Computed values

cotunnite hafnium(IV) oxide (Pnma), under uniaxial strain of -3% in the [010] direction, other dimensions fixed by DFT-HSE06 → calculated minimum direct energy gap 4.679 eV [measured: unstrained HfO2 (phase not stated): smallest direct gap = 5.9 eV]
CaRu2Al3 (P4/mmm) by r2SCAN+rVV10 → volume 16.3 Å^3/atom
Sc2NiIr (Cmmm) by DFT-HSE06 → calculated bandgap energy 0.00 eV
Pb2SnSSe2 (P-3m1), +2% equibiaxial strain in (10-10), other strain components zero by vdW-DF2 → ΔE vs. the undeformed cell 8.082 meV per atom, mean biaxial stress (tension positive) 1.957 GPa
CdSn3Se4 (P4/mmm) by DFT-HSE06 → formation energy -0.43 eV per atom
Li2InGaSe4 (I-4), at 3 GPa by SCAN+rVV10 → calculated bandgap energy 2.51 eV
ReRh2Al3 (P4/mmm) by DFT (LDA) → density of electronic states g(E) within roughly 0.4 eV on either side of the Fermi level 0.540 states/eV per atom
In3GaSbAs3 (Amm2), +2.4% biaxial strain parallel to (100) by DFT-HSE06 → calculated bandgap energy 0.00 eV
Cu3Ir (I4/mmm) by DFT-HSE06 → bulk modulus K 185 GPa
SiGe9 (I-4m2) by Tersoff (force field) → volume 22.3 Å^3/atom
Se2S (C2), +1.2% biaxial strain parallel to (010) by r2SCAN+D3(BJ) → c-axis lattice parameter 4.865 angstrom, mass per unit volume 3.971 g cm⁻³, average nearest-neighbor distance 2.231 angstrom, shortest Se–X distance (X in the first shell) 2.231 angstrom, maximum first-shell Se–neighbour separation r_max 2.388 angstrom, (010) out-of-plane strain -1.510 %
diantimony trisulfide (P21/m) by HISS → calculated bandgap energy 1.68 eV [measured: Sb2S3 (Pnma): band gap = 1.62 eV]